{"compound": "Co₅Ga₆(001) surface", "space_group": "Immm, orthorhombic", "system": "terminated by Co over CoGa₂", "method": "DFT-r2SCAN", "outer atoms move out from slab middle (Co) [Å]": -0.03}